First-principles data

| Crystal | Space group | Functional | Remark | Result |
|---|---|---|---|---|
| Ti2Pd3Au | P4mm | r2SCAN | - | plasma energy 3.82 eV; √⟨v_F²⟩ 5.07 ×10⁵ m/s; bulk resistivity × electron mean free path 17.8 ×10⁻¹⁶ Ω m²; minimum unscreened plasma frequency 2.82 eV; max. plasma freq. 4.24 eV; product of resistivity and electron mean free path along the most favourable axis 14.3 ×10⁻¹⁶ Ω m² |
| HfZn4 | Imma | r2SCAN | - | ε″ (interband, 0.5 eV) 58; ε″ (interband, 0.75 eV) 36; ε″ (interband, 1 eV) 31; ε″ (interband, 1.25 eV) 28; ε″ (interband, 1.5 eV) 29; ε″ (interband, 2 eV) 21 |
| La2Pt4InSn | P-3m1 | r2SCAN | metallic, and in good metals electrons carry most of the heat | K/μ 3.01; v_l 3.58 km s⁻¹; transverse sound velocity 1.72 km s⁻¹; average sound velocity 1.93 km s⁻¹; θ_Debye 205 K; minimum lattice contribution to the thermal conductivity 0.50 W/m·K |
| SrGaSi | P6_3/mmc | r2SCAN | - | λ at the reflectance dip 400 nm; R_min at the reflectivity dip 38 % |
| NbMoN | P4/nmm | HSE06 | - | calculated bandgap energy 0.00 eV |
| VFeRhIr | I-4m2 | r2SCAN | - | volume scaling exponent of the magnetic moment 1.17; B 240 GPa |
| Nb2Co12P7 | P-6 | r2SCAN | - | average Nb Bader charge 1.43 e; average Co Bader charge 0.14 e; average P Bader charge -0.65 e |
| Tl4Zn3F10 | I4/mmm | r2SCAN | - | B 59.7 GPa |